{"compound": "a-In–Ga–Zn–O with cation ratio In:Ga:Zn = 4:1:1", "system": "O atom (bonded to 2 In and 1 Ga; 3.16 Å from the defect) at an O vacancy (charge 0; the missing O was bonded to 2 In, 1 Ga and 1 Zn; nearest metals Zn at 1.7 Å, Ga at 1.7 Å, In at 2.4 Å, In at 2.4 Å and Ga at 3.3 Å)", "method": "LAK on r²SCAN geometries", "remark": "such values missed their lab check; a learned potential made the glass", "¹⁷O NMR quadrupolar coupling parameter C_Q [MHz]": 4.91}
{"compound": "amorphous gallium zinc oxide with an atomic Ga:Zn ratio of 2:1", "system": "O atom (bonded to 2 Ga and 1 Zn; 3.00 Å from the defect) at interstitial H (charge -1; as H on metal; nearest metals Ga at 1.6 Å, Zn at 2.1 Å, Ga at 2.3 Å, Ga at 2.9 Å and Ga at 3.1 Å)", "method": "LAK on r²SCAN geometries", "remark": "such values missed their lab check; a learned potential made the glass; usually not the lowest form at this charge; includes a lasting rearrangement of the glass", "¹⁷O NMR quadrupolar coupling parameter C_Q [MHz]": 4.11}
{"compound": "amorphous gallium zinc oxide with an atomic Ga:Zn ratio of 1:5", "system": "O atom (bonded to 2 Ga and 1 Zn; 3.64 Å from the defect) at an O vacancy with one H 2.3 Å away (charge -1; as H on metal; the missing O was bonded to 2 Ga and 1 Zn; the metals nearest to the vacant site are Ga at 1.6 Å, Ga at 1.8 Å, Zn at 2.5 Å, Zn at 2.9 Å and Zn at 3.3 Å)", "method": "r2SCAN", "remark": "such values missed their lab check; a learned potential made the glass; metals trap two of the electrons, and in HSE06 such forms are almost never as stable as charge +1", "¹⁷O NMR quadrupolar coupling parameter C_Q [MHz]": 5.11, "EFG asymmetry parameter η": 0.75}
{"compound": "amorphous gallium zinc oxide with an atomic Ga:Zn ratio of 1:1", "system": "O atom (bonded to 2 Ga and 2 Zn at 1.90 to 2.27 Å), pristine, quenched model 7", "method": "r2SCAN", "remark": "such values missed their lab check; a learned potential made the glass", "¹⁷O NMR quadrupolar coupling parameter C_Q [MHz]": -3.34, "EFG asymmetry parameter η": 0.52}